First-principles data

crystal; symmetry; method; atomic volume [Å^3/atom]
Ti2CN; R-3m; GGA-PBE; 9.9
NiS2O7; P21; GGA-PBE; 13.5
Fe7Na4O12; C2; r2SCAN+U; 10.8
CsAs4O6F; P1; rev-vdW-DF2; 18.7
As2Se2S; Cc; HSE06+D3; 23.8
PbNbS2; P63/mmc; r²SCAN; 22.0
CoMn2O5(OH); P21; r2SCAN+rVV10; 8.1
SiCH6Br2; Cm; r2SCAN+D4; 15.4
Ti4O5; I4/m; r²SCAN; 10.0
KHg2SO3Cl3; Cmc21; r2SCAN+rVV10; 21.1
CaC8O; Pmmm; r2SCAN+rVV10; 12.4
RbSb4O6I; P6/mmm; HSE; 24.0